DFT results

With LDA, we obtain for the (11-20) surface of InGa2Al2Sb5 in R3m (6.7 Å film) an IP of 4.92 eV.

With PBEsol, we obtain for a neutral Al vacancy defect (next to 8 Al, 2 Ta, 1 Ti and 1 W) in Al18Ta4WTi in No. 65 (48-atom cell) a density of states N(E) averaged over approximately EF ± 0.4 eV of 0.281 states/eV per atom.

With LDA, we obtain for IrRu in C2/m (remark: doubtful: it includes the strain energy of another functional's geometry) an enthalpy of mixing ΔH_mix with respect to pure P63/mmc ruthenium and P63/mmc iridium of -80.72 meV atom⁻¹.

With MACE-MPA-0 (machine-learned potential), we obtain for ZnSiN2 (zinc silicon nitride) in No. 160 an E_form of -0.54 eV per atom.

With revTPSS, we obtain for the (110) chalcopyrite lithium indium telluride surface in No. 122 (13.8 Å film) (remark: doubtful: it includes the strain energy of another functional's geometry) an E_surf of 0.29 J m-2.

With rev-vdW-DF2, we obtain for FeCdCl4 in No. 12 an average layer-to-layer distance of 5.757 angstrom.

Calculations on the (010) facet of HfTiO4 (hafnium titanate) in No. 11 (3.8 Å film) with PBEsol yield an E_surf of 0.50 J m-2.

Calculations on a Hf substitutional on Ti (site 2 of 2) in PtIrTi2Si4 in No. 6 (1 in 8) with PET-MAD-S 1.6 (machine-learned potential) yield a substitutional energy of 0.27 eV.